DFT results

1. PdPtNi2GeSi (space group P4mm): MACE-MPA-0 (machine-learned potential) energy of formation -0.5 eV/atom
2. ordered Sn3Te0.5Se1.5 (space group Amm2): rev-vdW-DF2 (remark: doubtful: it includes the strain energy of another functional's geometry) energy of formation -0.1 eV/atom